DFT results

compound; symmetry; system; method; remark; result; observed
NbV5C2As2; Amm2, no. 38; -; PET-OMat-S (machine-learned potential); -; lowest zone-center optical phonon frequency (negative if imaginary) 82.79 cm⁻¹; -
SrAsH; R3m, no. 160; +0.75% biaxial strain in the (0001) plane; HSE; -; strain perpendicular to the (0001) plane -0.563 %; -
Cd5STe4; Imm2; -; PET-OMat-S+D3(BJ) (machine-learned potential); -; bulk modulus 42 GPa; -
U2PdC2; I4/mmm, no. 139; -; GGA-PBEsol; -; "crystal density 13.47 g/cm^3; nearest-neighbor distance averaged over all atoms 2.191 Å; length of lattice vector a 3.446 Å; unit cell dimension c 12.59 Å; avg. NN distance at the Pd site (2 neighbors) 2.118 Å"; -
Sc4C3; I-43d, no. 220; -; HSE; -; volume 13.4 Å³/atom; -
Co2PtCu; P4mm, no. 99; -; GGA-PBEsol; without LO-TO splitting; maximum zone-center phonon frequency (no LO-TO splitting) 274 cm⁻¹; -
Ag2O; P42/mnm; -; r²SCAN; -; formation energy -0.08 eV per atom; Ag2O (Pn-3m): formation enthalpy = -31.05 kJ/mol (298.15 K)
CsBrCl2; P63/mmc; +3% biaxial strain in the (0001) plane, other dimensions held; GLLB-SC; -; calculated minimum direct band gap 4.751 eV; -